Simulation summary

Calculations on Zr4TiC4 (I4/m) with AM05 yield a density of electronic states g(E) within roughly 0.2 eV on either side of the Fermi level of 0.301 states/eV per atom.

Experimentally, B2O3 (P3121) has a band gap of 9.0 eV (α, hexagonal). Calculations on B2O3-I with r2SCAN meta-GGA yield a theoretical band gap of 7.37 eV.

Calculations on Ta4SnC2As (P-6m2, no. 187) (+0.8% biaxial strain in the (0001) plane) with r2SCAN-L yield a theoretical band gap of 0.00 eV.

Calculations on TePCl (P3m1) (on the lattice of TeAsCl) with r2SCAN+D3(BJ) yield a Voigt–Reuss–Hill shear modulus of 16.65 GPa, an E_Hill of 39.21 GPa, a c11 of 74.42 GPa, a c12 of 11.45 GPa and a c13 of 6.98 GPa.

Calculations on CoCu4Ag4 intermetallic (I4/mmm, no. 139) with DFT (PBEsol) (remark: not the ground state) yield a theoretical band gap of 0.00 eV.

With r2SCAN meta-GGA, we obtain for the zirconium titanium iron arsenide Zr2Ti4FeAs2 (Amm2, no. 38) a density ρ of 6.326 g/cm3, a mean distance to the closest neighbouring atom of 2.596 angstrom, a lattice constant a of 3.379 angstrom, a unit cell dimension b of 12.47 angstrom, a c-axis length of 7.218 angstrom and an average distance from the Ti site to the atoms in its nearest-neighbour shell of 2.972 angstrom.

Calculations on the lithium bismuth oxide LiBiO2 (P63/mmc, no. 194) with r2SCAN meta-GGA yield a hole conductivity effective mass (directional harmonic mean) of 1.553 m_e and a median ħω of optical transitions of 5.711 eV.

With rev-vdW-DF2, we obtain for AlSbSe (P21/m, no. 11) a volume per atom of 29.2 Å^3/atom.

Calculations on the sodium manganese tin selenide Na2MnSnSe4 (I-4, no. 82) with HSE06 hybrid DFT yield a theoretical band gap of 2.18 eV.

With rev-vdW-DF2, we obtain for Ge4Se3Te (Pm) (+0.8% uniaxial strain along [010]) a volume per atom of 24.8 Å^3/atom.

With HSE06 hybrid DFT, we obtain for Ti5Mo6Cu intermetallic (Immm, no. 71) a heat of formation of 0.16 eV atom⁻¹.

Calculations on MgNi2Al intermetallic (P4/mmm, no. 123) with RPA@r2SCAN yield a heat of formation of -0.40 eV atom⁻¹.

With HSE12, we obtain for V2Pt2Se5Te3 (P3m1, no. 156) a theoretical band gap of 0.00 eV.

Calculations on TiPt2Se5Te (Cm, no. 8) with BEEF-vdW yield a theoretical band gap of 0.16 eV.

With DFT (PBEsol), we obtain for PbGe3O8 (C2/m) (+0.8% uniaxial strain along [010]) a ΔE vs. the undeformed cell of 0.631 meV per atom and a σ_uniaxial (tensile > 0) of 2.479 GPa.

With DFT (PBEsol), we obtain for Rb2NaNF6 (Fm-3m, no. 225) a heat of formation of -1.61 eV atom⁻¹.